Calculated properties

Co at the Σ9 (114)[1-10] symmetric tilt grain boundary in bcc W, 1.17 solute atoms per nm² by DFT (r2SCAN) (remark: this method missed its lab check) -> minimum segregation energy over all sites, relative to the most stable bulk W site (negative if bound) -1.30 eV
In-Ga-Zn oxide (amorphous, 2:3:1 metal atomic ratio), Ga atom (bonded to 5 O; 4.00 Å from the defect) at an O vacancy (charge +2; the missing O was bonded to 1 In and 2 Ga; nearest metals Ga at 2.2 Å, In at 2.3 Å, Ga at 2.4 Å, Ga at 3.4 Å and Zn at 3.5 Å) by HSE06 on r2SCAN geometries (remark: such values missed their lab check; a learned potential made the glass) -> ⁷¹Ga quadrupolar coupling constant C_Q 25.2 MHz
4H-SiC (P63mc), interstitial Fe, net spin 2 μB at charge +2 and 3 μB at charge +1, in a metastable form at charge +2 by hybrid DFT (HSE06) (remark: a lower electronic state was found; such energies were too low in their lab check) -> vertical photoluminescence energy for electron capture at charge +2 2.39 eV, E_abs for hole photoemission to the valence band from q = +2 (vertical) 0.75 eV
monoclinic hafnia (P21/c, monoclinic), ruthenium interstitial, spin magnetic moments of 0 and 1 μB in charge states 0 and -1, respectively, metastable in charge state 0 by HISS (remark: one charge is never the lowest (negative U); this method missed its lab check) -> acceptor ionization energy (0/−1) 5.23 eV, (0/−1) CTL below the CBM 1.34 eV
a-InGaO (In:Ga = 1:2), metal with a share of the trapped electrons at an O vacancy holding one H (charge -1; with two electrons trapped on metals) by r2SCAN ΔSCF (remark: not checked against measurements; a learned potential made the glass; some sites may ionize in a larger cell; most sites are probably less stable than at charge +1) -> 1σ spread of the In 3d core-level binding-energy shift over 8 sites where that atom is In 0.39 eV
reaction Al(CH3)2(Cp)* → Al(CH3)(Cp)* + CH3* on Al-terminated Al3Ta(110) by harmonic transition-state theory on optB88-vdW//rev-vdW-DF2 (remark: the same calculation in rev-vdW-DF2 missed its lab check on barriers; only an estimate, as no saddle converged) -> log10(k_f/s⁻¹) at 200 °C 6.1, log10(k_f/s⁻¹) at 300 °C 7.3, log10(k_f/s⁻¹) at 400 °C 8.2, log10(k_rev/s⁻¹) at 300 °C, per site at unit coverages 7.6, log10 γ at 300 °C, γ = reaction probability per gas-surface collision -0.1
Si3N4 (P63/m), β-Si3N4-type structure, in hydrostatic tension by DFT (r2SCAN) -> stored elastic energy at 12% mean normal strain 764.2 meV/atom, stored elastic energy at 13% mean normal strain 871.0 meV/atom, stored elastic energy at 13.5% mean normal strain 924.9 meV/atom
the aqueous cleavage of the Si-O bond of Si(CH3)3-OSiH3 (a cluster model of a low-k organosilicate) by F⁻, 3 further explicit waters, etchant at 1 mol/L, associative path by ωB97M-V/SMD//B3LYP-D4 (remark: this method missed its lab check) -> activation free energy at 25 °C (largest rise from the reactants or any earlier minimum) 85.9 kJ/mol, common logarithm of the transition-state theory (TST) rate per bond per second in 1 molar etchant at 25 °C -2.3, log_10 of the per-bond second-order Eyring rate constant (M⁻¹ s⁻¹) at 25 °C in the dilute limit -2.3
Ta5Sb4 (I4/m, tetragonal), geometry optimized at the r²SCAN level by hybrid DFT (HSE06) -> average Fermi velocity 4.93 ×10⁵ m/s
Rb2Hg7 (P-3m1, trigonal), geometry optimized at the r²SCAN level by hybrid DFT (HSE06) -> ρλ along the a axis at constant λ 26.5 ×10⁻¹⁶ Ω m², (ρ₀λ)_c, constant mean free path 26.3 ×10⁻¹⁶ Ω m², constant-mean-free-path ρλ (harmonic mean over the three principal axes) 26.5 ×10⁻¹⁶ Ω m²
O in place of one Ru atom in the top plane of the Ru(0001) surface, O relaxes off the site by BEEF-vdW on rescaled rev-vdW-DF2 geometries (remark: the same calculation in rev-vdW-DF2 missed its lab check on pure metals) -> incorporation energy of O in place of Ru (vs. gaseous H2O less H2 for O, crystalline Ru for the removed atom) 0.98 eV, segregation energy E_seg with respect to the same type of site at a depth of 4.2 Å (negative if this site is favoured) -2.88 eV
AlN (wurtzite), Sc content 8.33% of cation sites, (0001) film, +2% biaxial strain, one Al44Sc4N48 SQS by r2SCAN+rVV10 (remark: not checked against measurements) -> static dielectric tensor component ε_11 = ε_22 at constant strain (3 ∥ c) 8.53, static dielectric constant along c at fixed strain 10.63
amorphous SiO2 surface with OH at an areal density of 4.1 nm⁻², Al atom (in C3H7AlO; bonded to O, and to 3 O of the surface) of the adsorbed product of the step O-H* + O-AlMe(OiPr)* → (O)2Al(OiPr)* + CH4 (earlier: AlMe2(OiPr) monomer binds at O-H and loses Me as CH4), at a coverage of 0.69/nm² by r2SCAN ΔSCF on r2SCAN+rVV10 geometries (remark: not checked against measurements; one small patch, and a learned potential made the glass; the surface is metastable, as it has a lower form; the product may have lower forms) -> shift in aluminum 2p3/2 binding energy from that of aluminum bonded to O and 2 C in dimethylaluminium isopropoxide vapour 1.04 eV, initial-state part of the Al 2p3/2 shift (relative to Al bonded to O and 2 C in gaseous AlMe2(OiPr)) 1.50 eV, final-state (screening) part of the Al 2p3/2 shift (relative to Al bonded to O and 2 C in gaseous AlMe2(OiPr)) -0.46 eV
gas-phase reaction WF3 → WF2 + F by r2SCAN+rVV10//PBE0-D3(BJ) (remark: spin-orbit coupling is treated only roughly; a ground state's spin is unsure) -> reaction enthalpy at 298 K 577.0 kJ/mol
CrB-type nickel monoboride, (010) single crystal, in-plane transport perpendicular to [100], fully diffuse surface scattering (p = 0) by r2SCAN + a Boltzmann size-effect model (remark: not checked against measurements; its bulk resistivity comes from a calculation that missed its lab check) -> resistivity of a 5 nm wide square wire at 295 K 27.9 μΩ-cm, resistivity of a 10 nm wide square wire at 295 K 17.7 μΩ-cm, resistivity of a 20 nm wide square wire at 295 K 12.6 μΩ-cm
CH3NHCH2(ads) → CH3NHCH(ads) + H(ads) on Ni-terminated δ-Ni2Si(100) (axes b < a < c) by r2SCAN+rVV10//rev-vdW-DF2 (remark: the same calculation in rev-vdW-DF2 missed its lab check) -> intrinsic activation energy of the surface step, from the adsorbed reactant 0.75 eV